First-principles data

## reaction Mo(N(CH3)2)4* → Mo(CH3NCH2)(N(CH3)2)3* + H* on Mo(110) precovered with 1.7 N(CH3)2 per nm², surface cell area 1.75 nm²
harmonic transition-state theory on RPBE//rev-vdW-DF2 results
remark: may be too fast, as any rise to the separated fragments isn't counted
log10 of the reaction probability per collision from the gas (300 °C, if the layer doesn't block it): -14.5

## the reaction Ru(C6H6)(chd)* → Ru(cyclo[CH2CHCHCHCHCH])(C6H6)* + H* on Ru(0001) precovered with 7.5 O per nm², 1.59 nm² cell, chd: 1,3-cyclohexadiene
harmonic transition-state theory on optB88-vdW//rev-vdW-DF2 results
remark: the same calculation in rev-vdW-DF2 missed its lab check on clean surfaces' barriers; any barrier to entering the layer is left out; may be too fast, as any rise to the separated fragments isn't counted
log10 of the reaction probability per collision from the gas (300 °C, if the layer doesn't block it): -1.8

## the reaction AlH2(N(CH3)2)* → AlH2* + N(CH3)2* on Al/Ir-terminated IrAl(110)
harmonic transition-state theory on r2SCAN+rVV10//rev-vdW-DF2 results
remark: the same calculation in rev-vdW-DF2 missed its lab check on barriers
log10 of the reaction probability per collision from the gas (300 °C): 0.0

## surface reaction Al(C₂H₅)₃(a) → Al(C₂H₅)₂(a) + C₂H₅(a) on Al-terminated θ-CuAl₂(001) with a pre-existing C₂H₅ adlayer of density 4.1 nm⁻², surface cell area 1.46 nm²
harmonic transition-state theory on rev-vdW-DF2 results
remark: this method missed its lab check on clean surfaces' barriers; the layer rearranges into a higher form than its reference, and a lower one may exist; getting through the layer probably has a higher barrier; may be too fast, as any rise to the separated fragments isn't counted
log10 of the reaction probability per collision from the gas (300 °C, if the layer doesn't block it): -4.3

## the reaction Ir(MeCp)(cod)* → Ir(cyclo[C(CH2)CHCHCHCH])(cod)* + H* on Ir(111) precovered with 0.6 (MeCp) per nm², 1.61 nm² cell, cod: 1,5-cyclooctadiene
harmonic transition-state theory on rev-vdW-DF2 results
remark: this method missed its lab check on clean surfaces' barriers; any barrier to entering the layer is left out; may be too fast, as any rise to the separated fragments isn't counted
log10 of the reaction probability per collision from the gas (300 °C, if the layer doesn't block it): -1.0

## reaction SiH3N(CH3)2* → SiH2N(CH3)2* + H* on Ni-terminated δ-Ni2Si(100) (axes b < a < c) precovered with 1.3 iPr-amd per nm², 1.57 nm² cell, iPr-amd: N,N'-diisopropylacetamidinate
harmonic transition-state theory on optB88-vdW//rev-vdW-DF2 results
remark: the same calculation in rev-vdW-DF2 missed its lab check on clean surfaces' barriers; the layer rearranges into a higher form than its reference, and a lower one may exist; may be too fast, as any rise to the separated fragments isn't counted
log10 of the reaction probability per collision from the gas (300 °C, if the layer doesn't block it): 0.0

## surface reaction SiH₂Cl₂(ad) → SiHCl₂(ad) + H(ad) on the Si termination of C54-TiSi₂(111) in the presence of 8.8 preadsorbed Br atoms per nm², surface cell area 1.36 nm²
harmonic transition-state theory on r2SCAN+rVV10//rev-vdW-DF2 results
remark: the same calculation in rev-vdW-DF2 missed its lab check on clean surfaces' barriers; the layer has a lower arrangement that the search missed; the surface itself rearranges; counts from the reactant's rearranged layer; the top may be too high, as its layer is in a higher form than the reactant's; the search may have missed a lower arrangement of the layer; may include a further rebuilding of the surface; the layer is metastable
log10 of the reaction probability per collision from the gas (300 °C, if the layer doesn't block it): -19.1

## the reaction MoO2I2* → MoO2I* + I* on Si-terminated tetragonal MoSi2(112)
harmonic transition-state theory on r2SCAN+rVV10//rev-vdW-DF2 results
remark: the same calculation in rev-vdW-DF2 missed its lab check on barriers; the barrier may be too low, as DFT didn't follow the whole path
log10 of the reaction probability per collision from the gas (300 °C): 0.0

## dissociation of adsorbed Rh(CH₂CHCH₂)₃ into adsorbed Rh(CH₂CHCH₂)₂(CH₂CHCH) and H on H-precovered Rh(111) (12.7 H atoms per nm²), surface cell area 1.57 nm²
harmonic transition-state theory on r2SCAN+rVV10//rev-vdW-DF2 results
remark: the same calculation in rev-vdW-DF2 missed its lab check on clean surfaces' barriers; any barrier to entering the layer is left out; the slab's lower magnetic state isn't used; may be too fast, as any rise to the separated fragments isn't counted
log10 of the reaction probability per collision from the gas (300 °C, if the layer doesn't block it): 0.0